Computed values

Task: estimate the r²SCAN+rVV10 result for a neutral Te vacancy in monoclinic AgGe3Te4 (space group Pm, No. 6) (Te-rich).
Answer: defect formation enthalpy ΔH_f 1.42 eV

Q: What does r²SCAN give for a neutral S vacancy in CsY2AsS2 (space group P-3m1) (S-rich)?
A: The defect formation enthalpy ΔH_f is 4.67 eV.

Q: What does r²SCAN give for a neutral O vacancy in Li2MgZrO4 (space group I-4m2) (O-rich)?
A: The defect formation enthalpy ΔH_f is 7.23 eV.

Task: estimate the HSE result for a neutral O vacancy in AgBe2AlO4 (space group R-3m) (O-rich).
Answer: defect formation enthalpy ΔH_f 4.79 eV